Calculated properties

With HSE06, we obtain for a Si–La defect pair (Si<sub>Hf</sub>–La<sub>Hf</sub>) in HfO<sub>2</sub> (hafnium dioxide) (Pca2<sub>1</sub>) (charge 0, spin 1/2, about C1 symmetry, nucleus: La with 8 O at 2.32 to 2.90 Å, part of the defect, 4.54 Å from the atom with the most spin) (remark: a lower, rearranged state exists; the electron may be partly the host's own; the isotropic part lacks core polarization) a principal ¹³⁹La hyperfine value (smallest in size) of 20.0 MHz, a principal ¹³⁹La hyperfine value (middle in size) of 20.2 MHz and a principal ¹³⁹La hyperfine value (largest in size) of 47.6 MHz.